Compound & Symmetry & Functional & Atomic volume [Å^3/atom] \\
\hline
HfNi3 & I4/mmm & r2SCAN meta-GGA & 12.6 \\